Calculated properties

At the LDA + Landauer transport level, Mo at the Σ5 (210)[001] symmetric tilt grain boundary in fcc Cu (substituting for Cu, 3.5 solute atoms per nm²) (remark: the same calculation in r2SCAN missed its lab check on pure metals' clean boundaries; what a magnetic solute adds depends strongly on the functional; the functionals differ on the solute's moment; may not be converged; its magnetic state is unsure) shows a spin-up specific resistance of 1.53 fΩ m² and a spin-down RA product of 1.53 fΩ m².
At the PBEsol + Landauer transport level, Mn at the Σ3 (110) twist grain boundary in bcc Mo (substituting for Mo, 1.19 solute atoms per nm²) (remark: the same calculation in r2SCAN missed its lab check on pure metals' clean boundaries; the functionals differ widely on the added resistance; what a magnetic solute adds depends strongly on the functional; the functionals differ on the solute's moment; may not be converged) shows a spin-up specific resistance of 1.62 fΩ m² and a spin-down RA product of 1.57 fΩ m².